Computed values

1. amorphous SiO2 with 4.1 OH per nm², reaction O-[C4H12NSi]* + Ru(acac)3 → O-Ru(acac)2* + [C4H12NSi]acac (Ru(acac)3 = tris(acetylacetonato)ruthenium) at a full inhibitor layer of bis(dimethylamino)dimethylsilane (bound by SiMe2(NMe2)2 + H* → SiC4H12N* + C2H7N; 2.1 per nm²), less one molecule per cell,, 1.45 nm² cell, gas at 10 Pa: transition-state theory on optB88-vdW//r2SCAN+rVV10 (remark: not checked against measurements; one patch of a glass that a learned potential made; the reference layer relaxed to a lower form; the slab has a lower form; with estimated vibrations) log10 of the rate constant from the adsorbed state in s⁻¹ at 250 °C -24.1
2. a-Si₃N₄ with 4.3 NH₂/nm² and 4.3 NH/nm², reaction Mo(CO)6 → MoC6O6(NH2)* (in which the surface's Si-N bond parts, with what it took from the surface in brackets) at a full inhibitor layer of benzenethiol (bound by PhSH + NH2* → C6H5S* + NH3; 3.4 per nm²), less one molecule per cell,, 1.16 nm² cell, gas at 10 Pa: transition-state theory on HSE06-D3(BJ)//r2SCAN+rVV10 (remark: not checked against measurements; its edge-sharing tetrahedra may be unusually reactive; one patch of a glass that a learned potential made; the slab has a lower form; with estimated vibrations) log10 of the rate constant from the adsorbed state in s⁻¹ at 250 °C -3.1